Simulation summary

When the elementary step cyclo[C(CHC)CHCHCHCH]* + O* -> cyclo[C(CHC)CCHCHCH]* + OH* on the Ru(0001) surface is calculated with harmonic transition-state theory on RPBE//rev-vdW-DF2, the common logarithm of the rate constant of the forward reaction in s⁻¹ per site, at 200 °C and unit coverages is -6.3, the common logarithm of the rate constant of the forward reaction in s⁻¹ per site, at 300 °C and unit coverages is -3.0, the common logarithm of the rate constant of the forward reaction in s⁻¹ per site, at 400 °C and unit coverages is -0.6 and the common logarithm of the rate constant of the back reaction in s⁻¹ per site, at 300 °C and unit coverages is 7.8.
When splitting of an adsorbed CF species into atomic C and atomic F, both adsorbed on Mo(110) is calculated with harmonic transition-state theory on r2SCAN+rVV10//rev-vdW-DF2 (remark: the same calculation in rev-vdW-DF2 missed its lab check on barriers), the log10 of the forward rate coefficient in s⁻¹ at 200 °C is 5.6, the log10 of the forward rate coefficient in s⁻¹ at 300 °C is 6.9, the log10 of the forward rate coefficient in s⁻¹ at 400 °C is 7.8 and the common logarithm of the rate constant of the back reaction in s⁻¹ per site, at 300 °C and unit coverages is -7.8.